Simulation summary

formula, symmetry, method, result
Co5NiIr6, Immm, r²SCAN, mean Bader effective charge Q_B of Co 0.49 e; mean Bader effective charge Q_B of Ni 0.25 e; mean Bader effective charge Q_B of Ir -0.45 e
Pu₂MgK₂Se₆, C2/m, r2SCAN+rVV10, mean Bader effective charge Q_B of K 0.81 e; mean Bader effective charge Q_B of Mg 1.69 e; mean Bader effective charge Q_B of Pu 1.84 e; mean Bader effective charge Q_B of Se -1.17 e
Al₄CoFeY₂, Amm2, r²SCAN, mean Bader effective charge Q_B of Y 1.58 e; mean Bader effective charge Q_B of Fe -2.64 e; mean Bader effective charge Q_B of Co -3.22 e; mean Bader effective charge Q_B of Al 0.67 e
La3RhSi3, C2/m, r²SCAN, mean Bader effective charge Q_B of La 1.25 e; mean Bader effective charge Q_B of Rh -1.13 e; mean Bader effective charge Q_B of Si -0.87 e